DD-PBE0 on HSE06 geometries run on alpha-quartz SiO2 in P3221, Ge on Si's site next to interstitial F, charge 0, spin 1/2, about C1 symmetry, nucleus: Ge with 4 O at 1.72 to 1.97 Å and 1 F at 1.82 Å, part of the defect, 1.97 Å from the atom with the most spin (remark: HSE06, which gave the structure, may spread the hole too far) finished: germanium-73 quadrupole coupling constant (QCC) = -39.1 MHz, integrated spin magnetization in the atom's Voronoi volume = -0.012 electrons
r2SCAN on HSE06 geometries run on argutite (GeO2), copper dopant on a germanium site (Cu_Ge), charge -1, spin 1, about D2h symmetry, nucleus: Ge with 6 O at 1.84 to 1.92 Å, 2.85 Å from the atom with the most spin, mean of 2 alike finished: germanium-73 quadrupole coupling constant (QCC) = -22.7 MHz, integrated spin magnetization in the atom's Voronoi volume = -0.001 electrons